DFT results

PBEsol on HSE06 geometries gives the complex formed by Cd incorporated on the Ga sublattice and Zn incorporated on the Ga sublattice (Cd_Ga–Zn_Ga) in wurtzite GaN (P6₃mc) (-1 charge state, S = 1/2, symmetry close to C1) a total spin population on the Cd atoms of 0.04 electrons, a total spin population on the Ga atoms of 0.01 electrons, a total spin population on the N atoms of 0.91 electrons and a total spin population on the Zn atoms of 0.04 electrons.